Simulation summary

At the HSE06 hybrid DFT level, the (11-20) face of InSnBr3 (R3c) (8.0 Å film) shows a CBM depth below vacuum of 3.12 eV.
At the DFT (PBEsol) level, the (0001) face of fcc Au (9.8 Å film) shows a surface energy σ of 0.99 J/m2. As measured, Au (Fm-3m) has a mean surface energy of 1.41 J/m² (near melting point).
According to r2SCAN+rVV10, a phosphorus atom occupying an oxygen lattice site (site 1 of 2) in RuC4O4 (Ibam) (1 in 16) has a computed maximum bandgap in the neighbourhood of the Fermi energy of 2.073 eV and a computed energy gap between occupied and unoccupied states of 0.000 eV.
According to r2SCAN+D3(BJ)-ATM, a cadmium atom occupying a calcium lattice site in BaCaLa2Rh (P2/m) (1 in 6) has a ΔE_sub of -0.25 eV.
According to vdW-DF2, an aluminum atom occupying a magnesium lattice site in MgWRh6 (P4/mmm) (1 in 4) (remark: doubtful: it includes the strain energy of another functional's geometry) has a ΔE_sub of -0.57 eV.
According to MACE-MPA-0 (machine-learned potential), Ca4CdCu3O8 (I4/mmm) has a volume per atom of 12.7 Å^3/atom.
According to optB86b-vdW, a neutral missing iridium atom (site 3 of 3) in MoIr5Al4 (P4/mmm) (40-atom cell) has a D(E) averaged from about 0.4 eV below to about 0.4 eV above EF of 0.280 states/eV per atom.
At the DFT-LDA level, the (11-20) face of ordered In0.75Al0.25As (P3m1) (4.2 Å film) (remark: doubtful: it includes the strain energy of another functional's geometry) shows a surface energy σ of 0.54 J/m2.